Crystal  Symmetry  System  Theory  Remark  Result
trigonal Co2Ga2Ge  P-3m1, trigonal  +2% (0001) biaxial strain  BLYP  -  D(E) averaged from about 0.2 eV below to about 0.2 eV above EF 0.705 states/eV per atom
tetragonal Ni3Au2Zn3  P-4m2, tetragonal  uniaxial strain ε = +0.75% along [001]  LDA+SOC  -  D(E) averaged from about 0.2 eV below to about 0.2 eV above EF 0.430 states/eV per atom
monoclinic Pd4AuAgSn4  Pm, monoclinic  -  r2SCAN+rVV10  -  D(E) averaged from about 0.2 eV below to about 0.2 eV above EF 0.320 states/eV per atom
Sc3AlO  Pm-3m  -3% biaxial strain in the (111) plane  r2SCAN-L  -  D(E) averaged from about 0.2 eV below to about 0.2 eV above EF 0.641 states/eV per atom; E_strain 24.35 meV atom⁻¹; mean biaxial stress (tension positive) -7.723 GPa
Mo  P6/mmm  -  SCAN  -  D(E) averaged from about 0.2 eV below to about 0.2 eV above EF 1.288 states/eV per atom; mean carrier speed at the Fermi energy 4.143 10⁵ m/s
tetragonal Ti2NiLi5  I4/mmm, tetragonal  same cell size and shape as Ti2NiZn5  r²SCAN  -  D(E) averaged from about 0.2 eV below to about 0.2 eV above EF 0.934 states/eV per atom
monoclinic HfZr2O  C2, monoclinic  at 6 GPa  optB88-vdW  -  D(E) averaged from about 0.2 eV below to about 0.2 eV above EF 0.640 states/eV per atom
η-AuSn4  Ccce  started as Ccce  GGA-PBEsol  -  D(E) averaged from about 0.2 eV below to about 0.2 eV above EF 0.443 states/eV per atom
tetragonal titanium phosphide (TiP)  I4_1md, tetragonal  -  r2SCAN+SOC  -  D(E) averaged from about 0.2 eV below to about 0.2 eV above EF 0.552 states/eV per atom; highest spin magnetic moment among all atomic sites 0.530 Bohr magnetons; largest single-atom μ_orb (magnitude) 0.004 Bohr magnetons
tetragonal Nb8Mn  I4/mmm, tetragonal  -  HSE  -  D(E) averaged from about 0.2 eV below to about 0.2 eV above EF 0.933 states/eV per atom
rhombohedral MoPd  R-3m, rhombohedral  -  OFR2  -  D(E) averaged from about 0.2 eV below to about 0.2 eV above EF 1.033 states/eV per atom; mean carrier speed at the Fermi energy 5.414 10⁵ m/s; total energy with respect to the Pmma structure 125.9 meV atom⁻¹
trigonal Co2Mg3  P-3m1, trigonal  same cell size and shape as Co2In3  rMS-RPBEl  -  D(E) averaged from about 0.2 eV below to about 0.2 eV above EF 0.686 states/eV per atom; spin polarization ratio near the Fermi energy -36.32 %; highest spin magnetic moment among all atomic sites 1.561 Bohr magnetons
trigonal Zr3TiAs4  P3m1, trigonal  at 7.5 GPa  HSE  -  D(E) averaged from about 0.2 eV below to about 0.2 eV above EF 0.241 states/eV per atom
trigonal NiRuF6  P312, trigonal  -  OFR2  -  D(E) averaged from about 0.2 eV below to about 0.2 eV above EF 0.605 states/eV per atom; spin polarization ratio near the Fermi energy -100 %; highest spin magnetic moment among all atomic sites 1.710 Bohr magnetons
tetragonal SnTe3  P4/nmm, tetragonal  -  LDA+SOC  -  D(E) averaged from about 0.2 eV below to about 0.2 eV above EF 0.448 states/eV per atom
Y2RePt3Si4  P-4m2  -  HSE  -  D(E) averaged from about 0.2 eV below to about 0.2 eV above EF 0.268 states/eV per atom
tetragonal TaMo8  I4/mmm, tetragonal  +1.5% biaxial strain parallel to (100), zero out-of-plane strain  GGA-PBEsol  -  D(E) averaged from about 0.2 eV below to about 0.2 eV above EF 0.571 states/eV per atom; E_strain 12.94 meV atom⁻¹; mean biaxial stress (tension positive) 8.924 GPa
monoclinic PtTa2S4Se2  C2/m, monoclinic  -  LDA  -  D(E) averaged from about 0.2 eV below to about 0.2 eV above EF 0.151 states/eV per atom
CuZr  Cm  -4.5% uniaxial strain along [001]  WC  -  D(E) averaged from about 0.2 eV below to about 0.2 eV above EF 1.009 states/eV per atom
hexagonal CsTaCl3  P6_3/mmc, hexagonal  -  r2SCAN+rVV10  doubtful: the k-mesh, or the interpolation on it, may be too coarse  D(E) averaged from about 0.2 eV below to about 0.2 eV above EF 0.309 states/eV per atom
tetragonal TaRu  P4/mmm, tetragonal  at 12 GPa  HSE  -  D(E) averaged from about 0.2 eV below to about 0.2 eV above EF 0.634 states/eV per atom; mean carrier speed at the Fermi energy 7.945 10⁵ m/s
Hf2PtS4Te2  P3m1  -  r²SCAN  -  D(E) averaged from about 0.2 eV below to about 0.2 eV above EF 0.137 states/eV per atom
cubic Ca2WInO6  Fm-3m, cubic  -  r²SCAN  doubtful: the average over energy may be far from the value at the Fermi level itself, and can even change the other way  D(E) averaged from about 0.2 eV below to about 0.2 eV above EF 0.727 states/eV per atom
orthorhombic Pb4Ge3Sn  Amm2, orthorhombic  at 1 GPa  r²SCAN  -  D(E) averaged from about 0.2 eV below to about 0.2 eV above EF 0.180 states/eV per atom